Computed values

1. amorphous SiO2 with 4.1 OH/nm², MoCl5 adsorbed on a full inhibitor layer of methanesulfonic acid (bound by MeSO3H + OH* → CH3SO3* + H2O; 3.4 per nm²), less one molecule per cell,, 1.45 nm² slab cell, gas phase at 10 Pa: transition-state theory on r2SCAN+rVV10 (remark: not checked against measurements; one patch of a glass that a learned potential made; the slab has a lower form; with estimated vibrations) log10 of the equilibrium site occupancy (fraction of sites) by the intact molecule at 400 °C, neglecting reactions -7.1